According to DFT (PBE), the W(111) surface (film 4.6 angstroms in thickness) (remark: doubtful) has an electronic density of states near the Fermi level (within about 0.2 eV) of 0.594 states/eV per atom.